Calculations on an O atom (bonded to 3 Ga; 2.67 Å from the defect) at an O vacancy (charge +2; the missing O was bonded to 3 Ga; nearest metals Ga at 2.1 Å, Ga at 2.5 Å, Ga at 2.8 Å, Ga at 3.1 Å and Ga at 3.2 Å) in In-Ga-O in the amorphous phase (In:Ga at. ratio 1:5) with HSE06 on r2SCAN geometries (remark: such values missed their lab check; a learned potential made the glass) yield an oxygen-17 quadrupolar coupling C_Q of 6.00 MHz. With rev-vdW-DF2 on r2SCAN+rVV10 geometries, we obtain for a single O atom on suspended graphene containing a hexavacancy (one C6 ring removed) (remark: barely checked against measurements; a lower site may be missing) an Eb (most stable site, vs. free atom, positive when bound) of 7.74 eV, a deepest-site energy referenced to half the gas-phase O2 energy, negative if favorable of -4.67 eV and a change in adsorption energy from the pristine sheet to the deepest site, negative if more strongly bound of -5.56 eV. Calculations on the band of the Si-O stretch of OH bonded to Si (mixed with the bend of OH bonded to Si; motion of the slab's own bonds; the lower in wavenumber of 2 such; one mode per cell) at the reacting site after the step O-SiMe3* + BCl3 → O-BCl2* + SiMe3Cl (earlier: SiMe3(NMe2) binds at O-H and loses NMe2 as HNMe2) on Q³ α-cristobalite SiO2(101) surface (4.9 SiOH nm⁻²) (1.6 nm² cell) with r2SCAN+rVV10 (remark: such values missed their lab check in r2SCAN+rVV10; the product may have lower forms) yield a wave number (harmonic) of 887 cm^-1. Calculations on dissociation of adsorbed Si2H6 into 2 SiH3* on Co/Si-terminated CoSi(100) precovered with 3.4 CO nm⁻² (1.17 nm² cell) with rev-vdW-DF2 (remark: this method missed its lab check on clean surfaces' barriers) yield a reverse activation energy relative to the separately adsorbed products of 0.95 eV and a transition-state level on the energy profile, with the gas-phase reactant as zero of -1.78 eV. Calculations on Cl substituting for Co at the coincidence interface of B20 CoSi(001) with TiN(001) (one solute atom per 0.77 nm², matched at 4:9 surface cells, rotated by 0°, TiN strained by -2.4% and -2.4%) with DFT-PBEsol (remark: not checked against measurements; an idealized interface, with no sites tried inside the TiN; the interface was relaxed in a higher electronic state; the solute relaxes over 1 Å off that site) yield a solute binding energy at the most stable site relative to a substitutional site in bulk CoSi, negative if bound of -3.93 eV. With optB88-vdW//rev-vdW-DF2, we obtain for MoOCl4 adsorbed on Si-terminated Mo3Si(110) precovered with 3.0 N(CH3)2 per nm² (1.35 nm² cell) (remark: the same calculation in rev-vdW-DF2 missed its lab check on clean surfaces) an E_ads (negative if bound) of -3.28 eV and a ΔE_ads relative to the clean surface (positive = weaker adsorption) of 0.21 eV. Calculations on the reaction Cu(Cp)* → Cu* + (Cp)* on Al/Cu-terminated η2-CuAl(001) (axes b < c < a) with harmonic transition-state theory on rev-vdW-DF2 (remark: this method missed its lab check on barriers) yield a 200 °C forward rate constant, log10(k/s⁻¹) of 7.4, a 300 °C forward rate constant, log10(k/s⁻¹) of 8.2, a 400 °C forward rate constant, log10(k/s⁻¹) of 8.8 and a log₁₀(k_−1/s⁻¹), reverse step, per site with θ = 1 for each reacting adsorbate, T = 300 °C of 9.2. With DFT-r2SCAN, we obtain for an O atom (bonded to 3 In; 3.81 Å from the defect) at an O vacancy (charge +2; the missing O was bonded to 2 In and 1 Zn; nearest metals In at 2.1 Å, Zn at 2.4 Å, In at 3.0 Å, Zn at 3.0 Å and In at 3.2 Å) in In-Zn-O in the amorphous phase (In:Zn at. ratio 2:1) (remark: such values missed their lab check; a learned potential made the glass; includes a lasting rearrangement of the glass) an oxygen-17 quadrupolar coupling C_Q of 2.81 MHz and a ηQ of 0.83. Calculations on the reaction MoHCp(CO)3* → MoH(CO)3* + (Cp)* on Mo(110) precovered with 9.1 CO per nm² (1.75 nm² cell) with RPBE//rev-vdW-DF2 (remark: only an estimate, as no saddle converged; the clean surface's value is doubtful) yield an ETS(covered) − ETS(clean), both relative to the gas phase of 3.87 eV. Calculations on the reaction Al(C2H5)3* → Al(C2H5)2* + C2H5* on Al/Sc-terminated Al3Sc(111) precovered with 2.5 Me-amd per nm² (2.03 nm² cell, Me-amd: N,N'-dimethylacetamidinate) with harmonic transition-state theory on RPBE//rev-vdW-DF2 (remark: the layer rearranges into a higher form than its reference, and a lower one may exist; may be too fast, as any rise to the separated fragments isn't counted) yield a log10 of the reactive uptake coefficient at 300 °C, excluding site blocking by the layer of -21.7. Calculations on the gas-phase oxidative addition Mo(CO)5 + HBr → MoHBr(CO)5 with CCSD(T)//ωB97X-D3(BJ) (remark: the same calculation in ωB97M-V missed its lab check on transition metals' reaction enthalpies; the path may end in a higher isomer of the product) yield an enthalpy of reaction at 298 K of -100.0 kJ mol⁻¹. With DFT-r2SCAN, we obtain for a Ga atom (bonded to 4 O at 1.84 to 1.95 Å) in Ga-Zn-O in the amorphous phase (Ga:Zn at. ratio 2:1) (defect-free, quenched sample 8) (remark: such values missed their lab check; a learned potential made the glass) a gallium-71 quadrupolar coupling C_Q of 15.5 MHz and a ηQ of 0.66. With LAK on r2SCAN geometries, we obtain for an O atom (neighbours Ga at 1.78 Å (which has 3 O), Ga at 1.85 Å (4 O); H at 2.20 Å; 2.04 Å from the defect) at an O vacancy with one H 3.7 Å away (charge 0; as H on metal; the missing O was bonded to 3 Ga; the metals nearest to the vacant site are Ga at 1.5 Å, Zn at 2.1 Å, Ga at 2.6 Å, Ga at 3.1 Å and In at 4.0 Å) in amorphous phase of In-Ga-Zn-O with 1:4:1 cation stoichiometry (remark: not checked against measurements; a learned potential made the glass; this form is never the stable one in HSE06) an isotropic component of the ¹⁷O hyperfine tensor of -30.3 MHz, a principal ¹⁷O HFCC (smallest in magnitude) of -12.5 MHz, a principal ¹⁷O hyperfine coupling constant of intermediate magnitude of -13.5 MHz and a principal value of A(¹⁷O) with the largest magnitude of -64.9 MHz. With HSE06 on r2SCAN geometries, we obtain for an O atom (bonded to 1 Ga and 3 Zn; 3.34 Å from the defect) at an O vacancy with one H 3.2 Å away (charge -1; as H on metal; the missing O was bonded to 3 In and 1 Ga; the metals nearest to the vacant site are Zn at 1.4 Å, In at 1.8 Å, In at 2.3 Å, Ga at 3.0 Å and Ga at 3.5 Å) in low-density amorphous InGaZnO4 (5.53 g/cm³) (remark: such values missed their lab check; a learned potential made the glass; metals trap two of the electrons, and in HSE06 such forms are almost never as stable as charge +1; includes a lasting rearrangement of the glass) an oxygen-17 quadrupolar coupling C_Q of 2.94 MHz. With DFT-HSE06, we obtain for N on O's site near the interface of amorphous HfO2 on amorphous InGa3Zn2O8 (2.3 Å into the amorphous InGa3Zn2O8 from interface 1, at a site bonded to 2 Ga + 1 In) (remark: one site in one model) a net spin polarization N↑ − N↓ in charge state -1 of 0.00 μ_B, a shortest interatomic distance from the N atom to a bonded neighbour, Ga, charge state -1 of 1.844 angstrom and a partial charge of the nitrogen atom from intrinsic atomic orbitals, charge state -1 of -1.08 e. With DFT-r2SCAN, we obtain for Y on Ge's site next to interstitial H in α-quartz GeO2 (P3121) (in its lowest form at each charge) (remark: not checked against measurements) a minimum principal component of the elastic dipole tensor for q = 0 (positive = expansive) of 0.2 eV, a middle principal value of the elastic dipole tensor Pij at q = 0 (positive = expands the crystal) of 3.4 eV and a largest principal value of the elastic dipole tensor in charge state 0 (positive for lattice expansion) of 10.9 eV. With r2SCAN+rVV10, we obtain for Na/In co-doped zinc-blende ZnO (8.33% Na and 8.33% In, as fractions of cation sites) (stress-free, one quasi-random Zn40Na4In4O48 cell) (remark: not checked against measurements) a cell parameter a of 4.607 angstrom. Calculations on RuCl2(CO)3(g) + (5/3) Al(CH3)3(g) ⟶ RuAl(s) + (2/3) AlCl3(g) + (5/2) C2H6(g) + 3 CO(g) with ωB97M-V with measured sublimation enthalpies and rev-vdW-DF2's formation energy of the solid (remark: this method missed its lab check) yield a reaction enthalpy at 298 K of -3.80 eV. With HSE06 on r2SCAN geometries, we obtain for a Zn atom (bonded to 4 O; 3.38 Å from the defect) at an O vacancy (charge 0; the missing O was bonded to 1 In and 2 Ga; nearest metals In at 1.6 Å, Ga at 1.7 Å, Ga at 2.2 Å, Zn at 3.4 Å and Zn at 3.5 Å) in amorphous In-Ga-Zn oxide (In:Ga:Zn = 2:1:1) (remark: such values missed their lab check; a learned potential made the glass) a C_Q(⁶⁷Zn) of 24.8 MHz. With HSE06 ΔSCF on r2SCAN+rVV10 geometries, we obtain for a Cl atom (bonded to Hf of the surface) of reacted NbCl5 (split into Cl4Nb (on Hf and O) and Cl (on Hf)) on bare monoclinic-phase HfO2 (-111) substrate (coverage 0.76 per nm²) (remark: not checked against measurements; other products may be lower) an EB(Cl 2p3/2) minus mean EB of the 5 Cl bonded to Nb in gaseous NbCl5 of -3.24 eV. With DFT-r2SCAN, we obtain for a Si-for-Zr substitution (SiZr) in monoclinic ZrO2 (P21/c) (charge -1, C1 symmetry, atom: the defect's Si, with 3 O as neighbours) an ωE (stiffest axis, all other atoms clamped) of 575 cm^-1, an Einstein wavenumber along the intermediate principal axis (all other atoms fixed) of 500 cm^-1 and a ν̃_E (softest axis, all other atoms fixed) of 446 cm^-1. Calculations on atomic helium (one atom) on freestanding 1L 1H-MoSe2 with one vacancy in the top Se sublayer with r2SCAN+rVV10 yield a zero-point energy shift of the penetration transition state relative to the free-gas limit of 0.092 eV. Calculations on a lone zinc adatom on a hexagonal BN monolayer with HSE06//r2SCAN+rVV10 (remark: the same calculation in r2SCAN+rVV10 missed its lab check on barriers; a barrier under about 0.01 eV isn't resolved) yield a lowest hopping diffusion barrier of 0.003 eV. With rev-vdW-DF2, we obtain for HCHO* on Cl-precovered Ru(0001), 5.9 Cl nm⁻² (1.02 nm² cell) (remark: this method missed its lab check on clean surfaces) an E_ads (negative if bound) of -0.86 eV and a ΔE_ads relative to the clean surface (positive = weaker adsorption) of 0.53 eV.